Formula & Space group & Theory & Shear modulus G [GPa] & Young's modulus [GPa] \\
\hline
Sr2Ca6Ir & Fm-3m & DFT (r2SCAN) & 10 & 24 \\
cherepanovite (rhodium monoarsenide) & - & r²SCAN+rVV10 & 71 & 189 \\
Sn$_{6}$La$_{2}$Li & #65 & DFT (r2SCAN) & 33 & 82 \\
La3BiS6 & R-3 & DFT (r2SCAN) & 18 & 50 \\
Sr$_{3}$AsP & #62 & DFT (r2SCAN) & 25 & 61 \\
Cu(NH$_{3}$)$_{2}$(C$_{2}$N$_{3}$)$_{2}$ & #14 & r²SCAN+rVV10 & 8 & 20 \\
ditellurium pentoxide & #4 & r²SCAN+rVV10 & 46 & 109 \\
rhombohedral GST-427 & - & r²SCAN+D4 & 27 & 66 \\
In$_{2}$Ca$_{3}$O$_{6}$ & #55 & DFT (r2SCAN) & 62 & 160 \\
SnLi$_{4}$ & #166 & DFT (r2SCAN) & 15 & 38 \\
Ga$_{2}$Mg$_{2}$S$_{5}$ & #164 & r²SCAN+rVV10 & 27 & 68 \\
ScMgCsSe$_{3}$ & #63 & DFT (r2SCAN) & 18 & 44 \\